Simulation summary

When NaSr2WO6 [P21/c] is calculated with DFT-r2SCAN, the average volume per atom is 13.9 Å³ per atom.
When Rb2Sc2Bi2S [No. 139] is calculated with r2SCAN+rVV10, the mean atoms-in-molecules (AIM) charge on Rb is 0.72 e, the mean atoms-in-molecules (AIM) charge on Sc is 1.61 e, the mean atoms-in-molecules (AIM) charge on Bi is -1.58 e and the mean atoms-in-molecules (AIM) charge on S is -1.50 e.
When C12H20N6O8S2Zn [C2/m] is calculated with r2SCAN+rVV10, the electric field gradient Vzz at Zn is -2.75 ×10²¹ V/m², the (Vxx − Vyy)/Vzz at the Zn site is 0.23, the unsigned quadrupole coupling constant (QCC) of Zn is 8.11 MHz, the highest nuclear quadrupole resonance frequency of zinc is 2.41 MHz, the electric field gradient Vzz at S is 21.2 ×10²¹ V/m² and the (Vxx − Vyy)/Vzz at the S site is 0.09.
We ran r2SCAN+SOC on LiAgCeBr6 [P-31c] and found that its spin splitting of the valence band is 0.00 meV, its k-linear spin-splitting coefficient of the valence band is 0.00 eV Å, its spin-splitting energy ΔE (CB) is 0.00 meV and its conduction-band spin-splitting constant α is 0.00 eV Å.
We ran DFT-r2SCAN on Mg2Au5Ga [No. 55] and found that its unsigned quadrupole coupling constant (QCC) of Ga is 12.0 MHz and its highest nuclear quadrupole resonance frequency of gallium is 6.75 MHz.
When Y4MgSe5 [I4/m] is calculated with DFT-r2SCAN, the Y 4d projected DOS at the Fermi level (states/eV per Y atom) is 0.80 and the Se 4p projected DOS at the Fermi level (states/eV per Se atom) is 0.064.
When TaW5 [No. 65] is calculated with DFT-r2SCAN, the imaginary part of the dielectric constant due to interband transitions at 3 eV is 20 and the imaginary part of the dielectric constant due to interband transitions at 5 eV is 19.
We ran DFT-r2SCAN on Zr4InGeN2 [P-6m2] and found that its plasma frequency is 4.20 eV, its root-mean-square Fermi velocity is 5.17 ×10⁵ m/s, its ρ0λ product is 16.0 ×10⁻¹⁶ Ω m², its plasma frequency along the direction where it is lowest is 2.73 eV, its maximum plasma energy ħω_p is 4.77 eV and its ρ0λ along the best axis is 12.9 ×10⁻¹⁶ Ω m².